Computed values

compound & space group & system & lab value & theory & remark & static dielectric constant ε_0 \\
\hline
rhombohedral K4Sb2Zn & R-3m & (10-10)-plane biaxial strain: +2%, cell clamped out of plane & - & DFT (PBEsol) & doubtful & 9.2 \\
Mg3GeN3 & R-3 & - & - & DFT (PBEsol) & - & 13.2 \\
triclinic ordered Al1.5Ga0.5Te3 & P1 & - & - & r2SCAN meta-GGA & doubtful & 9.9 \\
rhombohedral KNbO3 & R3m & - & KNbO3 (perovskite, Amm2): static permittivity 700 (298 K) & DFT-LDA & - & 78.1 \\
trigonal BaO8PdV2 & P-3 & (11-20) in-plane biaxial strain of +1% & - & r2SCAN meta-GGA & - & 11.9 \\
tetragonal CdNa2Se4Si & I-4 & - & - & DFT (PBEsol) & - & 9.5 \\
tetragonal Cu4Te4Ti & I-42m & +1.5% uniaxial deformation along [110], cell otherwise fixed & - & DFT (PBEsol) & doubtful & 14.2 \\
rhombohedral Al2BGaP4 & R3m & (0001)-plane biaxial strain: +2.4%, cell clamped out of plane & - & r2SCAN meta-GGA & doubtful & 10.9 \\
tI16-B2CO & - & - & - & DFT (PBEsol) & - & 12.0 \\
monoclinic ordered Lu2Te1.5S1.5 & Pm & - & - & DFT (PBEsol) & doubtful & 18.3 \\
trigonal AlAs2Ga3P2 & P3m1 & uniaxial strain ∥ [1-100]: +0.8% & - & DFT (PBEsol) & doubtful & 13.0 \\
monoclinic Bi2O4Sr & C2/m & in the CaBi2O4 lattice & - & DFT (PBEsol) & - & 24.7 \\
scheelite LuO4V & - & (110)-plane biaxial strain: +1%, cell clamped out of plane & - & r2SCAN meta-GGA & - & 16.6 \\
orthorhombic CdMg2SeTe3Zn & Pmm2 & - & - & DFT (PBEsol) & doubtful & 9.8 \\
cubic BiLuO6Ra2 & Fm-3m & - & - & DFT (PBEsol) & - & 26.9 \\
orthorhombic Ba2CaSe4Sr & Cmmm & - & - & DFT-LDA & - & 16.4 \\